We ran DFT-PBEsol on In$_{5}$IrYb (P4/mmm) and found that its λ⟨ω²⟩ is 31 meV² and its logarithmic average phonon frequency ω$_{log}$ is 9.5 meV. We ran DFT-PBEsol on AuS$_{2}$Ta (P$\bar{6}$m2) and found that its λ⟨ω²⟩ is 78 meV² and its logarithmic average phonon frequency ω$_{log}$ is 9.2 meV. We ran DFT-PBEsol on As$_{2}$Ir$_{2}$K (I4/mmm) and found that its λ⟨ω²⟩ is 80 meV² and its logarithmic average phonon frequency ω$_{log}$ is 12.5 meV. When Ca$_{3}$Rh$_{4}$Sn$_{4}$ (I$\bar{4}$3m) is calculated with DFT-PBEsol, the λ⟨ω²⟩ is 64 meV² and the logarithmic average phonon frequency ω$_{log}$ is 10.5 meV. When B$_{2}$Be$_{2}$Nb$_{3}$ (Immm) is calculated with DFT-PBEsol, the λ⟨ω²⟩ is 560 meV² and the logarithmic average phonon frequency ω$_{log}$ is 32.2 meV. When Sc2N (R-3m) is calculated with DFT-PBEsol, the λ⟨ω²⟩ is 471 meV² and the logarithmic average phonon frequency ω$_{log}$ is 33.5 meV. When CaPbZn (P6$_{3}$mc) is calculated with DFT-PBEsol, the λ⟨ω²⟩ is 28 meV² and the logarithmic average phonon frequency ω$_{log}$ is 10.3 meV. We ran DFT-PBEsol on La3AlCl3 (Pm-3m) and found that its λ⟨ω²⟩ is 48 meV² and its logarithmic average phonon frequency ω$_{log}$ is 14.0 meV. We ran DFT-PBEsol on orthorhombic tungsten diphosphide and found that its λ⟨ω²⟩ is 205 meV² and its logarithmic average phonon frequency ω$_{log}$ is 25.5 meV. We ran DFT-PBEsol on YPt3Ge (P4mm) and found that its λ⟨ω²⟩ is 70 meV² and its logarithmic average phonon frequency ω$_{log}$ is 11.5 meV. When Ba2PtAu (Amm2) is calculated with DFT-PBEsol, the λ⟨ω²⟩ is 20 meV² and the logarithmic average phonon frequency ω$_{log}$ is 7.3 meV. We ran DFT-r2SCAN on LuRh$_{2}$Y (P4/mmm) and found that its λ⟨ω²⟩ is 16 meV² and its r2SCAN logarithmically averaged phonon energy ħω_log is 11.4 meV. When La2PI2 (P-3m1) is calculated with DFT-PBEsol, the λ⟨ω²⟩ is 66 meV² and the logarithmic average phonon frequency ω$_{log}$ is 13.2 meV. When C$_{3}$PbSc$_{6}$Tl$_{2}$Y$_{3}$ (P$\bar{3}$m1) is calculated with DFT-r2SCAN, the λ⟨ω²⟩ is 141 meV² and the r2SCAN logarithmically averaged phonon energy ħω_log is 25.6 meV. We ran DFT-PBEsol on Ca$_{2}$N (dicalcium nitride) (R$\bar{3}$m) and found that its λ⟨ω²⟩ is 112 meV² and its logarithmic average phonon frequency ω$_{log}$ is 27.8 meV. We ran DFT-PBEsol on β-niobium monohydride and found that its λ⟨ω²⟩ is 756 meV² and its logarithmic average phonon frequency ω$_{log}$ is 22.8 meV. When Br$_{2}$CTi$_{2}$ (P$\bar{3}$m1) is calculated with DFT-PBEsol, the λ⟨ω²⟩ is 202 meV² and the logarithmic average phonon frequency ω$_{log}$ is 29.3 meV. We ran DFT-PBEsol on PbNbS2 (P63/mmc) and found that its λ⟨ω²⟩ is 144 meV² and its logarithmic average phonon frequency ω$_{log}$ is 13.1 meV. We ran DFT-PBEsol on AgCu$_{4}$Sr (Cmmm) and found that its λ⟨ω²⟩ is 61 meV² and its logarithmic average phonon frequency ω$_{log}$ is 13.0 meV. When Ba$_{2}$Br$_{2}$CuS$_{2}$ (I4/mmm) is calculated with DFT-PBEsol, the λ⟨ω²⟩ is 128 meV² and the logarithmic average phonon frequency ω$_{log}$ is 15.2 meV. When sudovikovite (platinum diselenide) is calculated with DFT-PBEsol, the λ⟨ω²⟩ is 91 meV² and the logarithmic average phonon frequency ω$_{log}$ is 15.7 meV. We ran DFT-PBEsol on Pa$_{3}$Te (Pm$\bar{3}$m) and found that its λ⟨ω²⟩ is 32 meV² and its logarithmic average phonon frequency ω$_{log}$ is 11.5 meV. We ran DFT-PBEsol on InRh$_{3}$Se$_{2}$Sn (R$\bar{3}$m) and found that its λ⟨ω²⟩ is 61 meV² and its logarithmic average phonon frequency ω$_{log}$ is 10.1 meV. When InIrSc$_{2}$ (P4/mmm) is calculated with DFT-PBEsol, the λ⟨ω²⟩ is 116 meV² and the logarithmic average phonon frequency ω$_{log}$ is 14.1 meV.